DFT results

molybdenum phosphide (MoP) (P3m1, #156), neutral missing molybdenum atom, under +1.2% of biaxial strain in the (0001) plane, 36-atom cell | AM05 | D(E) averaged from about 0.4 eV below to about 0.4 eV above E$_F$ 0.415 states/eV per atom
tetragonal SiS2 (I-42d), (110) surface, 13.6 Å film | PBEsol | VBM depth below vacuum 6.7 eV
PtSeTe (P3m1, #156), antimony substituting for tellurium, 1 in 9 | r²SCAN (remark: doubtful: it includes the strain energy of another functional's geometry) | substitution energy -0.2 eV
CrB-type calcium monosilicide, (001) face, 7.7 Å film | RPBE (remark: doubtful: it includes the strain energy of another functional's geometry) | surface formation energy 0.7 J m-2
Hf$_4$S$_2$Se$_3$Te$_3$ (P3m1, #156), niobium substituting for hafnium (site 3 of 4), 1 in 12 | r²SCAN+D3(BJ) | cell parameter a 3.766 Å | lattice constant c 25.49 Å | doped-site bond distance d$_{avg}$, averaged over the 6 nearest neighbours 2.731 Å | atomic volume change ΔΩ/Ω$_0$ -1.190 %
CdPb$_3$S$_4$ (R$\bar{3}$m, #166), (11$\bar{2}$0) face, 6.2 Å film | PBE | electron affinity 4.3 eV
PdPtSi (P31m, #157), neutral missing palladium atom, 27-atom cell, from the pure elements | PET-OMat-S (machine-learned potential) | defect formation enthalpy ΔH$_f$ 1.3 eV
VSSe (P3m1), sheet, 2 layers | RPBE | D(E) averaged from about 0.2 eV below to about 0.2 eV above E$_F$ 0.765 states/eV per atom
Mg$_2$N$_4$SiSn (I$\bar{4}$, #82), neutral missing magnesium atom (site 2 of 2), 32-atom cell, from the pure elements | PBEsol | defect formation enthalpy ΔH$_f$ 5.7 eV
CsLaNF (R3m), (11-20) surface, 3.9 Å film | RPBE | surface formation energy 0.4 J m-2
Cl$_6$LuY (C2, #5), sheet, 2 layers | r²SCAN+D3(BJ)-ATM | cleavage energy 0.1 J m-2
Hf3CN2 (Immm), (001) surface, 19.3 Å film | r²SCAN | surface formation energy 2.7 J m-2